Simulation summary

(110) tetragonal germanium disulphide surface (I$\bar{4}$2d, No. 122), 13.8 Å thick film; r²SCAN; electron affinity 4.6 eV
Al1 Ga2 In1 O6 (R3, No. 146); GGA-PBEsol; elastic stiffness c44 83.84 GPa; maximum zone-centre vibrational frequency of the computational cell 667.6 cm-1; mixing energy relative to Ga$_{3}$AlO$_{6}$ and In$_{3}$AlO$_{6}$ in the R3 structure 21.03 meV atom⁻¹; ν (Hill average) 0.299; v$_{L}$ (polycrystal) 7.261 km/s; transverse sound velocity v$_{t}$ of the polycrystalline aggregate 3.886 km/s